Calculated properties

r2SCAN+rVV10 predicts that CsNiWBr6 in F-43m, no. 216 has an E_form of -0.7 eV atom⁻¹.
PBE gives Pd8Se in Cmmm, no. 65 a density of 10.68 g/cm^3, an E_compound − E_competing phases of 16 meV atom⁻¹, a cohesion energy of 3.66 eV atom⁻¹ and a density of states at the Fermi level of 1.23 per eV per atom.
r2SCAN predicts that K4Nb3O8(OH)2 in Amm2, no. 38 has an E_form of -2.4 eV atom⁻¹.
PBE predicts that NdNiGa in Pnma, no. 62 has a mean atomic volume of 19 Å³/atom.